Relaxed structures from a DFT study of O substituting for N at the Σ3 (111)[1-10] symmetric tilt grain boundary in rock-salt TiN

They can include metastable forms and reference structures, such as a clean host or a free molecule. Learned potentials proposed many of the starting structures, and made any amorphous part.

A periodic cell (89 N, 1 O and 90 Ti atoms), relaxed in r2SCAN with the first 27 atoms held:
180
Lattice="8.9778 0 0 4.4889 7.775 0 0 0 24.6156" pbc="T T T"
Ti 3.741 2.16 0
Ti 6.733 2.16 0
Ti 9.726 2.16 0
Ti 5.237 4.751 0
Ti 8.23 4.751 0
Ti 11.222 4.751 0
Ti 6.733 7.343 0
Ti 9.726 7.343 0
Ti 12.719 7.343 0
N 0.748 0.432 1.294
N 3.741 0.432 1.294
N 6.733 0.432 1.294
N 2.244 3.024 1.294
N 5.237 3.024 1.294
N 8.23 3.024 1.294
N 3.741 5.615 1.294
N 6.733 5.615 1.294
N 9.726 5.615 1.294
N 0.748 0.432 23.321
N 3.741 0.432 23.321
N 6.733 0.432 23.321
N 2.244 3.024 23.321
N 5.237 3.024 23.321
N 8.23 3.024 23.321
N 3.741 5.615 23.321
N 6.733 5.615 23.321
N 9.726 5.615 23.321
Ti 2.243 1.296 2.481
Ti 5.237 1.295 2.481
Ti 8.229 1.293 2.485
Ti 3.74 3.888 2.481
Ti 6.733 3.887 2.482
Ti 9.726 3.888 2.482
Ti 5.234 6.48 2.484
Ti 8.23 6.479 2.482
Ti 11.225 6.48 2.484
N 3.74 2.159 3.701
N 6.733 2.16 3.703
N 9.726 2.16 3.703
N 5.238 4.751 3.703
N 8.229 4.751 3.702
N 11.221 4.751 3.703
N 6.734 7.342 3.703
N 9.725 7.342 3.703
N 12.718 7.343 3.702
Ti 0.744 0.429 4.936
Ti 3.74 0.433 4.943
Ti 6.737 0.429 4.935
Ti 2.246 3.021 4.942
Ti 5.235 3.022 4.942
Ti 8.229 3.026 4.94
Ti 3.74 5.619 4.935
Ti 6.736 5.613 4.94
Ti 9.723 5.613 4.94
N 2.244 1.294 6.152
N 5.238 1.294 6.152
N 8.23 1.292 6.154
N 3.741 3.887 6.152
N 6.736 3.888 6.151
N 9.723 3.888 6.151
N 5.235 6.479 6.154
N 8.229 6.474 6.151
N 11.225 6.479 6.154
Ti 3.741 2.158 7.375
Ti 6.729 2.165 7.36
Ti 9.73 2.166 7.36
Ti 5.241 4.742 7.36
Ti 11.219 4.743 7.36
Ti 8.229 4.75 7.373
Ti 6.742 7.342 7.359
Ti 9.717 7.341 7.36
Ti 12.718 7.341 7.403
N 0.746 0.429 8.602
N 3.741 0.43 8.607
N 6.736 0.429 8.602
N 2.244 3.022 8.608
N 5.237 3.022 8.608
N 8.23 3.02 8.607
N 3.741 5.616 8.602
N 6.732 5.614 8.607
N 9.727 5.614 8.607
Ti 2.185 1.259 9.766
Ti 5.296 1.259 9.766
Ti 8.229 1.301 9.837
Ti 6.726 3.881 9.833
Ti 9.733 3.881 9.833
Ti 3.741 3.954 9.766
Ti 5.243 6.473 9.836
Ti 8.23 6.486 9.833
Ti 11.216 6.474 9.837
O 3.74 2.158 10.984
N 6.719 2.155 11.019
N 9.74 2.155 11.018
N 5.228 4.738 11.019
N 8.229 4.749 11.014
N 11.231 4.738 11.018
N 12.719 7.34 11.016
N 6.738 7.354 11.019
N 9.72 7.354 11.019
Ti 0.753 0.431 12.309
Ti 3.741 0.404 12.35
Ti 6.728 0.431 12.309
Ti 2.223 3.032 12.349
Ti 5.258 3.032 12.349
Ti 8.23 3.021 12.309
Ti 3.741 5.605 12.309
Ti 6.735 5.611 12.31
Ti 9.725 5.611 12.31
N 3.741 2.156 13.569
N 6.734 2.163 13.608
N 9.725 2.163 13.608
N 5.243 4.746 13.608
N 8.23 4.748 13.609
N 11.216 4.747 13.608
N 6.738 7.336 13.608
N 9.721 7.336 13.608
N 12.719 7.34 13.604
Ti 2.25 1.296 14.786
Ti 5.232 1.296 14.786
Ti 8.229 1.295 14.79
Ti 3.74 3.878 14.786
Ti 6.737 3.887 14.8
Ti 9.722 3.887 14.8
Ti 5.239 6.475 14.79
Ti 8.229 6.472 14.8
Ti 11.22 6.475 14.79
N 0.748 0.429 16.01
N 3.74 0.431 16.014
N 6.734 0.429 16.01
N 2.245 3.021 16.014
N 5.236 3.021 16.014
N 8.229 3.021 16.017
N 3.741 5.613 16.01
N 6.733 5.613 16.017
N 9.726 5.613 16.017
Ti 3.741 2.159 17.257
Ti 6.734 2.157 17.254
Ti 9.725 2.157 17.255
Ti 5.237 4.752 17.255
Ti 8.23 4.75 17.256
Ti 11.223 4.751 17.255
Ti 6.731 7.341 17.254
Ti 9.727 7.341 17.254
Ti 12.718 7.342 17.257
N 2.245 1.295 18.464
N 5.237 1.294 18.464
N 8.23 1.294 18.464
N 3.741 3.885 18.464
N 6.733 3.886 18.465
N 9.727 3.886 18.465
N 5.237 6.478 18.464
N 8.23 6.478 18.465
N 11.222 6.478 18.464
Ti 0.749 0.43 19.672
Ti 3.741 0.431 19.676
Ti 6.733 0.431 19.672
Ti 2.245 3.022 19.676
Ti 5.237 3.022 19.675
Ti 8.23 3.022 19.675
Ti 3.741 5.613 19.671
Ti 6.733 5.614 19.675
Ti 9.726 5.614 19.675
N 3.741 2.159 20.915
N 6.734 2.159 20.915
N 9.726 2.159 20.915
N 5.237 4.751 20.915
N 8.23 4.751 20.915
N 11.223 4.751 20.915
N 6.733 7.343 20.915
N 9.726 7.343 20.915
N 12.719 7.342 20.914
Ti 2.245 1.296 22.136
Ti 5.237 1.296 22.136
Ti 8.23 1.297 22.137
Ti 3.741 3.887 22.136
Ti 6.734 3.888 22.137
Ti 9.726 3.888 22.137
Ti 5.238 6.479 22.137
Ti 8.23 6.479 22.137
Ti 11.222 6.479 22.137

A slab (89 N, 1 O and 90 Ti atoms, net moment 5.1 μB), relaxed in r2SCAN with the first 27 atoms held:
180
Lattice="8.9778 0 0 4.4889 7.775 0 0 0 35.98" pbc="T T F"
N 0.747 0.435 16.015
N 3.739 0.435 16.015
N 6.732 0.435 16.015
N 2.243 3.027 16.015
N 5.236 3.027 16.015
N 8.228 3.027 16.015
N 3.739 5.618 16.015
N 6.732 5.618 16.015
N 9.724 5.618 16.015
Ti 3.739 2.163 17.31
Ti 6.732 2.163 17.31
Ti 9.724 2.163 17.31
Ti 5.236 4.755 17.31
Ti 8.228 4.755 17.31
Ti 11.221 4.755 17.31
Ti 6.732 7.346 17.31
Ti 9.724 7.346 17.31
Ti 12.717 7.346 17.31
N 0.747 0.435 18.605
N 3.739 0.435 18.605
N 6.732 0.435 18.605
N 2.243 3.027 18.605
N 5.236 3.027 18.605
N 8.228 3.027 18.605
N 3.739 5.618 18.605
N 6.732 5.618 18.605
N 9.724 5.618 18.605
N 3.739 2.162 6.462
N 6.735 2.213 6.506
N 9.721 2.213 6.506
N 5.28 4.732 6.506
N 11.175 4.732 6.506
N 6.773 7.318 6.506
N 9.682 7.318 6.506
N 12.717 7.346 6.487
Ti 2.243 1.299 7.233
Ti 5.234 1.299 7.233
Ti 8.228 1.308 7.247
Ti 3.739 3.889 7.233
Ti 5.243 6.477 7.248
Ti 11.212 6.477 7.248
Ti 6.603 3.816 7.474
Ti 9.852 3.816 7.474
Ti 8.228 6.63 7.474
N 3.739 0.427 8.735
N 2.236 3.03 8.735
N 5.242 3.03 8.735
N 0.742 0.432 8.775
N 6.736 0.432 8.775
N 8.228 3.043 8.761
N 3.739 5.623 8.775
N 6.746 5.609 8.762
N 9.71 5.609 8.761
Ti 3.739 2.163 9.902
Ti 6.757 2.152 9.946
Ti 9.698 2.152 9.946
Ti 5.239 4.782 9.946
Ti 11.217 4.782 9.946
Ti 6.709 7.33 9.946
Ti 9.747 7.33 9.946
Ti 12.717 7.346 9.897
Ti 8.228 4.755 9.954
N 2.251 1.303 11.144
N 5.227 1.303 11.144
N 3.739 3.881 11.144
N 8.228 1.29 11.156
N 6.729 3.889 11.151
N 9.727 3.889 11.151
N 5.228 6.486 11.156
N 8.228 6.485 11.151
N 11.228 6.486 11.156
Ti 0.75 0.436 12.355
Ti 3.739 0.437 12.368
Ti 6.729 0.436 12.355
Ti 2.245 3.025 12.368
Ti 5.233 3.025 12.368
Ti 8.228 3.031 12.372
Ti 3.739 5.614 12.355
Ti 6.736 5.616 12.372
Ti 9.72 5.616 12.372
N 3.739 2.163 13.608
N 6.731 2.16 13.61
N 9.725 2.161 13.61
N 5.234 4.755 13.61
N 8.228 4.754 13.62
N 11.223 4.755 13.61
N 6.73 7.347 13.61
N 9.726 7.347 13.61
N 12.717 7.346 13.609
Ti 2.245 1.3 14.821
Ti 5.233 1.3 14.822
Ti 8.228 1.302 14.831
Ti 3.739 3.887 14.822
Ti 6.73 3.889 14.829
Ti 9.726 3.889 14.829
Ti 5.238 6.48 14.831
Ti 8.228 6.484 14.829
Ti 11.218 6.48 14.831
Ti 2.244 1.3 19.788
Ti 5.234 1.3 19.788
Ti 8.228 1.3 19.787
Ti 3.739 3.889 19.788
Ti 6.733 3.891 19.788
Ti 9.724 3.891 19.788
Ti 5.237 6.481 19.787
Ti 8.228 6.481 19.788
Ti 11.22 6.481 19.787
N 3.739 2.163 21.008
N 6.732 2.162 21.008
N 9.724 2.162 21.008
N 5.235 4.755 21.008
N 8.228 4.754 21.008
N 11.221 4.755 21.008
N 6.731 7.346 21.008
N 9.725 7.346 21.008
N 12.717 7.346 21.008
Ti 0.745 0.434 22.261
Ti 3.739 0.434 22.255
Ti 6.733 0.434 22.261
Ti 2.243 3.026 22.255
Ti 5.236 3.026 22.255
Ti 8.228 3.027 22.258
Ti 3.739 5.619 22.261
Ti 6.733 5.617 22.258
Ti 9.723 5.617 22.258
N 2.243 1.298 23.467
N 5.235 1.298 23.467
N 8.228 1.298 23.47
N 3.739 3.889 23.467
N 6.731 3.889 23.47
N 9.725 3.889 23.47
N 5.235 6.482 23.47
N 8.228 6.482 23.47
N 11.221 6.482 23.47
Ti 3.739 2.162 24.664
Ti 6.735 2.158 24.659
Ti 9.721 2.158 24.659
Ti 5.234 4.758 24.659
Ti 8.228 4.753 24.665
Ti 11.222 4.758 24.659
Ti 6.727 7.344 24.659
Ti 9.729 7.344 24.659
Ti 12.717 7.345 24.666
N 0.745 0.433 25.912
N 3.739 0.434 25.9
N 6.733 0.433 25.912
N 2.243 3.025 25.9
N 5.235 3.025 25.9
N 8.228 3.022 25.904
N 3.739 5.619 25.912
N 6.728 5.619 25.904
N 9.728 5.619 25.904
Ti 6.713 3.878 27.145
Ti 9.743 3.878 27.145
Ti 8.228 6.502 27.145
Ti 2.25 1.302 27.154
Ti 5.228 1.302 27.154
Ti 8.228 1.307 27.173
Ti 3.739 3.881 27.154
Ti 5.243 6.476 27.173
Ti 11.213 6.476 27.173
N 8.228 4.753 28.235
N 3.739 2.161 28.375
N 6.738 2.163 28.382
N 9.718 2.163 28.382
N 5.24 4.758 28.382
N 11.216 4.758 28.382
N 6.73 7.338 28.382
N 9.726 7.338 28.382
N 12.717 7.345 28.382
Ti 0.751 0.436 29.485
Ti 3.739 0.432 29.469
Ti 6.727 0.436 29.485
Ti 2.243 3.025 29.469
Ti 5.236 3.025 29.469
Ti 3.739 5.611 29.485
Ti 8.228 3.123 29.561
Ti 6.817 5.567 29.562
Ti 9.639 5.567 29.562
O 8.228 4.752 30.681

A slab (90 N and 90 Ti atoms, net moment 5.2 μB), relaxed in r2SCAN with the first 27 atoms held:
180
Lattice="8.9778 0 0 4.4889 7.775 0 0 0 35.98" pbc="T T F"
N 0.747 0.435 16.015
N 3.739 0.435 16.015
N 6.732 0.435 16.015
N 2.243 3.027 16.015
N 5.236 3.027 16.015
N 8.228 3.027 16.015
N 3.739 5.618 16.015
N 6.732 5.618 16.015
N 9.724 5.618 16.015
Ti 3.739 2.163 17.31
Ti 6.732 2.163 17.31
Ti 9.724 2.163 17.31
Ti 5.236 4.755 17.31
Ti 8.228 4.755 17.31
Ti 11.221 4.755 17.31
Ti 6.732 7.346 17.31
Ti 9.724 7.346 17.31
Ti 12.717 7.346 17.31
N 0.747 0.435 18.605
N 3.739 0.435 18.605
N 6.732 0.435 18.605
N 2.243 3.027 18.605
N 5.236 3.027 18.605
N 8.228 3.027 18.605
N 3.739 5.618 18.605
N 6.732 5.618 18.605
N 9.724 5.618 18.605
N 3.74 2.163 6.464
N 6.735 2.213 6.506
N 9.722 2.213 6.506
N 5.281 4.732 6.506
N 11.176 4.732 6.506
N 6.774 7.318 6.506
N 9.683 7.318 6.506
N 12.718 7.346 6.488
Ti 2.244 1.299 7.233
Ti 5.236 1.299 7.234
Ti 8.229 1.309 7.248
Ti 3.74 3.89 7.233
Ti 5.244 6.477 7.248
Ti 11.213 6.477 7.248
Ti 6.604 3.817 7.473
Ti 9.853 3.817 7.474
Ti 8.229 6.63 7.474
N 3.74 0.427 8.735
N 2.236 3.03 8.735
N 5.243 3.031 8.735
N 0.743 0.432 8.775
N 6.736 0.432 8.775
N 8.229 3.044 8.761
N 3.74 5.623 8.775
N 6.747 5.61 8.761
N 9.71 5.61 8.761
Ti 3.739 2.163 9.903
Ti 6.759 2.152 9.946
Ti 9.698 2.152 9.946
Ti 5.239 4.783 9.946
Ti 11.218 4.783 9.946
Ti 6.709 7.329 9.946
Ti 9.748 7.329 9.946
Ti 12.717 7.346 9.896
Ti 8.228 4.755 9.954
N 2.251 1.303 11.144
N 5.228 1.303 11.144
N 3.74 3.881 11.144
N 8.228 1.29 11.156
N 6.729 3.889 11.151
N 9.728 3.889 11.151
N 5.228 6.487 11.156
N 8.228 6.485 11.151
N 11.229 6.487 11.156
Ti 0.75 0.437 12.355
Ti 3.74 0.437 12.368
Ti 6.729 0.437 12.355
Ti 2.245 3.025 12.368
Ti 5.234 3.025 12.368
Ti 8.228 3.031 12.372
Ti 3.739 5.614 12.355
Ti 6.736 5.616 12.372
Ti 9.721 5.616 12.372
N 3.739 2.163 13.608
N 6.732 2.161 13.61
N 9.725 2.161 13.61
N 5.234 4.755 13.61
N 8.228 4.754 13.62
N 11.223 4.755 13.61
N 6.73 7.347 13.61
N 9.726 7.347 13.61
N 12.717 7.346 13.609
Ti 2.245 1.3 14.822
Ti 5.234 1.3 14.822
Ti 8.228 1.302 14.831
Ti 3.739 3.887 14.822
Ti 6.73 3.889 14.829
Ti 9.726 3.889 14.829
Ti 5.239 6.48 14.831
Ti 8.228 6.484 14.829
Ti 11.218 6.48 14.831
Ti 2.244 1.3 19.788
Ti 5.234 1.3 19.788
Ti 8.228 1.3 19.788
Ti 3.739 3.889 19.788
Ti 6.732 3.891 19.788
Ti 9.724 3.891 19.788
Ti 5.237 6.481 19.788
Ti 8.228 6.481 19.788
Ti 11.22 6.481 19.788
N 3.739 2.163 21.009
N 6.732 2.162 21.009
N 9.724 2.162 21.009
N 5.235 4.755 21.009
N 8.228 4.754 21.009
N 11.221 4.755 21.009
N 6.731 7.346 21.009
N 9.726 7.346 21.009
N 12.717 7.346 21.008
Ti 0.745 0.434 22.262
Ti 3.739 0.434 22.253
Ti 6.734 0.433 22.262
Ti 2.242 3.026 22.253
Ti 5.236 3.026 22.253
Ti 8.228 3.027 22.259
Ti 3.739 5.62 22.262
Ti 6.733 5.617 22.259
Ti 9.724 5.617 22.259
N 2.244 1.298 23.468
N 5.235 1.298 23.468
N 8.228 1.297 23.471
N 3.739 3.889 23.467
N 6.731 3.889 23.47
N 9.725 3.889 23.47
N 5.235 6.482 23.471
N 8.228 6.482 23.471
N 11.222 6.482 23.471
Ti 3.739 2.162 24.666
Ti 6.735 2.158 24.661
Ti 9.721 2.158 24.661
Ti 5.234 4.758 24.661
Ti 8.228 4.753 24.665
Ti 11.222 4.758 24.661
Ti 6.728 7.344 24.661
Ti 9.729 7.344 24.661
Ti 12.717 7.345 24.669
N 0.746 0.433 25.914
N 3.739 0.434 25.897
N 6.733 0.433 25.914
N 2.243 3.026 25.897
N 5.236 3.026 25.897
N 8.228 3.021 25.903
N 3.739 5.619 25.914
N 6.728 5.619 25.903
N 9.728 5.619 25.903
Ti 6.712 3.878 27.145
Ti 9.744 3.878 27.145
Ti 8.228 6.503 27.145
Ti 2.252 1.303 27.152
Ti 5.227 1.303 27.152
Ti 8.228 1.31 27.182
Ti 3.739 3.879 27.152
Ti 5.246 6.475 27.182
Ti 11.21 6.475 27.182
N 8.228 4.753 28.215
N 3.739 2.162 28.382
N 6.731 2.163 28.38
N 9.726 2.163 28.38
N 5.237 4.752 28.38
N 11.22 4.752 28.38
N 6.733 7.345 28.379
N 9.723 7.345 28.379
N 12.717 7.345 28.388
Ti 0.755 0.438 29.485
Ti 3.739 0.429 29.468
Ti 6.723 0.438 29.485
Ti 2.24 3.027 29.468
Ti 5.239 3.027 29.468
Ti 3.739 5.606 29.485
Ti 8.228 3.135 29.582
Ti 6.827 5.562 29.583
Ti 9.63 5.562 29.583
N 8.228 4.752 30.659

A slab (89 N, 1 O and 90 Ti atoms, net moment 5.9 μB), relaxed in r2SCAN with the first 27 atoms held:
180
Lattice="8.9778 0 0 4.4889 7.775 0 0 0 35.98" pbc="T T F"
N 0.747 0.435 16.015
N 3.739 0.435 16.015
N 6.732 0.435 16.015
N 2.243 3.027 16.015
N 5.236 3.027 16.015
N 8.228 3.027 16.015
N 3.739 5.618 16.015
N 6.732 5.618 16.015
N 9.724 5.618 16.015
Ti 3.739 2.163 17.31
Ti 6.732 2.163 17.31
Ti 9.724 2.163 17.31
Ti 5.236 4.755 17.31
Ti 8.228 4.755 17.31
Ti 11.221 4.755 17.31
Ti 6.732 7.346 17.31
Ti 9.724 7.346 17.31
Ti 12.717 7.346 17.31
N 0.747 0.435 18.605
N 3.739 0.435 18.605
N 6.732 0.435 18.605
N 2.243 3.027 18.605
N 5.236 3.027 18.605
N 8.228 3.027 18.605
N 3.739 5.618 18.605
N 6.732 5.618 18.605
N 9.724 5.618 18.605
N 3.739 2.163 6.497
N 6.731 2.182 6.506
N 9.724 2.182 6.506
N 5.252 4.744 6.506
N 11.204 4.745 6.506
N 6.748 7.336 6.506
N 9.707 7.336 6.506
N 12.717 7.346 6.502
O 8.228 4.754 6.557
Ti 2.247 1.301 7.272
Ti 5.231 1.301 7.272
Ti 8.228 1.296 7.274
Ti 3.739 3.886 7.272
Ti 6.692 3.868 7.305
Ti 9.763 3.868 7.305
Ti 5.232 6.484 7.274
Ti 8.228 6.527 7.305
Ti 11.223 6.484 7.274
N 0.745 0.433 8.78
N 3.739 0.424 8.762
N 6.734 0.433 8.78
N 2.234 3.031 8.762
N 5.245 3.031 8.762
N 8.228 3.031 8.789
N 3.739 5.62 8.78
N 6.736 5.615 8.789
N 9.72 5.615 8.789
Ti 3.739 2.163 9.924
Ti 6.737 2.159 9.938
Ti 9.72 2.158 9.936
Ti 5.234 4.761 9.936
Ti 8.228 4.755 9.929
Ti 11.222 4.761 9.937
Ti 6.725 7.344 9.938
Ti 9.731 7.345 9.936
Ti 12.717 7.346 9.924
N 2.246 1.3 11.147
N 5.233 1.3 11.147
N 3.739 3.887 11.147
N 8.228 1.298 11.151
N 6.731 3.89 11.153
N 9.725 3.89 11.153
N 5.235 6.482 11.151
N 8.228 6.483 11.153
N 11.221 6.482 11.151
Ti 0.747 0.435 12.364
Ti 3.74 0.439 12.366
Ti 6.732 0.434 12.364
Ti 2.247 3.024 12.366
Ti 5.232 3.024 12.366
Ti 8.229 3.028 12.37
Ti 3.74 5.618 12.364
Ti 6.733 5.617 12.37
Ti 9.723 5.617 12.37
N 3.739 2.163 13.612
N 6.732 2.162 13.613
N 9.725 2.162 13.613
N 5.235 4.754 13.613
N 8.228 4.754 13.615
N 11.221 4.754 13.613
N 6.732 7.346 13.613
N 9.725 7.346 13.613
N 12.717 7.346 13.613
Ti 2.244 1.299 14.827
Ti 5.235 1.299 14.827
Ti 8.228 1.298 14.829
Ti 3.739 3.889 14.826
Ti 6.732 3.89 14.828
Ti 9.724 3.89 14.828
Ti 5.235 6.482 14.829
Ti 8.228 6.481 14.828
Ti 11.221 6.482 14.829
Ti 2.243 1.299 19.788
Ti 5.235 1.299 19.788
Ti 8.228 1.299 19.788
Ti 3.739 3.89 19.788
Ti 6.732 3.89 19.788
Ti 9.725 3.89 19.788
Ti 5.236 6.482 19.788
Ti 8.228 6.482 19.788
Ti 11.221 6.482 19.788
N 3.739 2.163 21.008
N 6.732 2.163 21.008
N 9.725 2.163 21.008
N 5.236 4.754 21.008
N 8.228 4.754 21.008
N 11.221 4.754 21.008
N 6.732 7.346 21.008
N 9.724 7.346 21.008
N 12.717 7.346 21.008
Ti 0.747 0.434 22.259
Ti 3.739 0.434 22.259
Ti 6.732 0.434 22.259
Ti 2.243 3.026 22.259
Ti 5.236 3.026 22.259
Ti 8.228 3.026 22.259
Ti 3.739 5.618 22.259
Ti 6.732 5.618 22.259
Ti 9.724 5.618 22.259
N 2.243 1.298 23.47
N 5.236 1.298 23.47
N 8.228 1.298 23.47
N 3.739 3.89 23.47
N 6.732 3.89 23.47
N 9.724 3.89 23.47
N 5.236 6.481 23.47
N 8.228 6.481 23.47
N 11.221 6.481 23.47
Ti 3.739 2.162 24.662
Ti 6.732 2.162 24.662
Ti 9.724 2.162 24.662
Ti 5.236 4.753 24.662
Ti 8.228 4.753 24.662
Ti 11.221 4.753 24.662
Ti 6.732 7.345 24.662
Ti 9.724 7.345 24.662
Ti 12.717 7.345 24.662
N 0.747 0.434 25.908
N 3.739 0.434 25.908
N 6.732 0.434 25.908
N 2.243 3.025 25.907
N 5.236 3.025 25.908
N 8.228 3.025 25.907
N 3.739 5.617 25.908
N 6.732 5.617 25.908
N 9.724 5.617 25.908
Ti 2.243 1.298 27.156
Ti 5.235 1.298 27.156
Ti 8.228 1.298 27.156
Ti 3.739 3.889 27.156
Ti 6.732 3.889 27.156
Ti 9.724 3.889 27.156
Ti 5.236 6.481 27.156
Ti 8.228 6.481 27.156
Ti 11.221 6.481 27.156
N 3.739 2.161 28.374
N 6.732 2.161 28.374
N 9.724 2.161 28.374
N 5.236 4.753 28.374
N 8.228 4.753 28.374
N 11.221 4.753 28.374
N 6.732 7.345 28.374
N 9.724 7.345 28.374
N 12.717 7.345 28.374
Ti 0.747 0.433 29.49
Ti 3.739 0.433 29.49
Ti 6.732 0.433 29.49
Ti 2.243 3.024 29.49
Ti 5.235 3.024 29.49
Ti 8.228 3.024 29.49
Ti 3.739 5.616 29.49
Ti 6.732 5.616 29.49
Ti 9.724 5.616 29.49
